First-principles data

When TiCoAl2 (P4/mmm) is calculated with TPSS, the ΔEf is -0.50 eV/atom.